We ran PET-MAD (a learned potential, grain ang: 18, relaxed ang: 12) on Ir Σ27(115) with B_i at site 1, S_Ir at the loose GB site and Si_Ir at the tight GB site and found that its grain boundary segregation energy per defect is -1.35 eV, its specific grain-boundary energy is -0.21 J/m² and its excess volume per unit area is 1.23 Å.
We ran r2SCAN on a Σ11(332) grain boundary in Mo with S for its roomy atom and S for its tight atom and found that its grain boundary segregation energy per defect is -1.84 eV, its excess volume per unit area is 1.54 Å and its RA product is 1.759 fΩ m².
We ran PET-MAD (a learned potential) on the Σ3(112) grain boundary of tungsten with solute N in interstice 1 and found that its grain boundary segregation energy per defect is -2.04 eV, its specific grain-boundary energy is -1.92 J/m² and its excess volume per unit area is 0.476 Å.
We ran r2SCAN on the Σ11(332) Cu GB co-doped with O at the large-volume substitutional site and C at interstitial position 1 and found that its grain boundary segregation energy per defect is -0.88 eV, its specific grain-boundary energy is -0.15 J/m², its excess volume per unit area is 0.855 Å and its RA product is 0.563 fΩ m².
When a (21-30) grain boundary in Ru with O in hole 1 and O in hole 2 is calculated with r2SCAN (our DFT code, on a learned potential's structure, mesh ang: 32), the grain boundary segregation energy per defect is -2.03 eV and the specific grain-boundary energy is -0.18 J/m².
We ran r2SCAN on the Σ3 twist (110) copper grain boundary with its tight-site Cu atom missing and found that its grain boundary segregation energy per defect is -1.14 eV, its specific grain-boundary energy is 0.843 J/m², its excess volume per unit area is 0.171 Å and its RA product is 0.133 fΩ m².
We ran r2SCAN (our DFT code, on a learned potential's structure, coarse mesh) on a Σ5(310) grain boundary in Mo with C at interstitial site 1, O at interstitial site 2 and substitutional C at the tight site and found that its grain boundary segregation energy per defect is -1.87 eV.
When the Cl-doped Ir Σ5(310) grain boundary (substitution at the loose site) is calculated with r2SCAN (our DFT code, on a learned potential's structure, mesh ang: 32), the grain boundary segregation energy per defect is -2.65 eV.
We ran r2SCAN on the (320) Σ13 coincidence-site-lattice boundary of rhodium with an interstitial boron atom in hole 1 and found that its grain boundary segregation energy per defect is -1.21 eV, its specific grain-boundary energy is 0.82 J/m² and its excess volume per unit area is 0.426 Å.
When the C-segregated Σ3(112) Mo GB (2-fold cell, interstitial site 1) is calculated with r2SCAN, the grain boundary segregation energy per defect is -1.56 eV, the excess volume per unit area is 0.327 Å and the RA product is 0.785 fΩ m².
When a Σ5(310) grain boundary in Co with P in hole 2 and C for its roomy atom is calculated with r2SCAN, the grain boundary segregation energy per defect is -0.34 eV, the specific grain-boundary energy is 0.81 J/m², the excess volume per unit area is 0.943 Å and the RA product is 1.060 fΩ m².
When a (20-21) grain boundary in Ru with P in hole 1 and O for its roomy atom is calculated with r2SCAN, the grain boundary segregation energy per defect is -1.53 eV, the specific grain-boundary energy is -1.03 J/m² and the excess volume per unit area is 0.885 Å.
We ran LDA (VASP, on a learned potential's structure, mesh ang: 32) on a (10-11) grain boundary in Ru with N in hole 2 and N in hole 3 and found that its grain boundary segregation energy per defect is -0.75 eV and its specific grain-boundary energy is -1.22 J/m².
We ran r2SCAN (our DFT code, on a learned potential's structure, mesh ang: 32) on a Σ27(552) CSL boundary in molybdenum with its spacious host-atom site left vacant and found that its grain boundary segregation energy per defect is -0.293 eV and its specific grain-boundary energy is 3.487 J/m².
When a Σ3 twist (110) grain boundary in Mo with O in hole 1 is calculated with r2SCAN (our DFT code, on a learned potential's structure, mesh ang: 32), the grain boundary segregation energy per defect is -1.53 eV.
When the second configuration of the W Σ27(552) GB with substitutional F at the open site and substitutional H at the compressed site is calculated with r2SCAN (our DFT code, on a learned potential's structure, mesh ang: 12), the grain boundary segregation energy per defect is -0.74 eV.
When the Cu Σ5(210) GB with interstitial C (site 2) in a 2× supercell is calculated with PET-MAD (a learned potential), the grain boundary segregation energy per defect is -0.65 eV, the specific grain-boundary energy is 0.61 J/m² and the excess volume per unit area is 0.539 Å.
We ran HSE06 (our DFT code, on a learned potential's structure, coarse mesh) on a Σ5(310) Ir GB with Si_i at site 1 and found that its grain boundary segregation energy per defect is -1.14 eV.
When a Σ3(111) grain boundary in W with P for its tight atom, in a 2-fold cell is calculated with r2SCAN, the grain boundary segregation energy per defect is -2.37 eV and the excess volume per unit area is 0.543 Å.
We ran r2SCAN (VASP, on a learned potential's structure, cutoff ev: 450, mesh ang: 32, semicore: True) on a Σ7(123) rhodium grain boundary with hydrogen segregated to interstitial site 1 and sulfur to interstitial site 3, and with hydrogen replacing the host atom at the large-volume site and phosphorus the one at the small-volume site and found that its grain boundary segregation energy per defect is -0.92 eV.
When a Σ9(221) grain boundary in Cu with O at interstitial site 1 and S at the tight substitutional site is calculated with r2SCAN (our DFT code, on a learned potential's structure, mesh ang: 32), the grain boundary segregation energy per defect is -0.77 eV.
When the Si-doped Co Σ27(115) grain boundary (compact substitutional site) is calculated with r2SCAN (our DFT code, mesh ang: 32), the grain boundary segregation energy per defect is -0.3 eV and the specific grain-boundary energy is 0.91 J/m².
When a Ru (10-13) GB with C segregated to interstices 1 and 3 and O to interstice 2 is calculated with r2SCAN (VASP, on a learned potential's structure, coarse mesh), the grain boundary segregation energy per defect is -0.74 eV and the specific grain-boundary energy is -0.7 J/m².
We ran r2SCAN (our DFT code, on a learned potential's structure, grain ang: 11, mesh ang: 32) on a Σ3(112) grain boundary in W with Si for its tight atom and found that its grain boundary segregation energy per defect is -0.38 eV and its specific grain-boundary energy is 0.36 J/m².